DFT results

Compound	Space group	Theory	Result
Cu11Mg3Al19Te37	P1	r2SCAN meta-GGA	formation energy -0.51 eV atom⁻¹
[(CH3)3C]2Si(CH3)OCH3 at a process temperature of 400 °C	-	B3LYP-D3(BJ) saddle energies with OrbMol vibrations in transition-state theory and a hole-coating simulation	log10 of the precursor exposure needed to coat the hole, in Pa·s 12.4; log₁₀(fraction of the slower surface coated) -4.36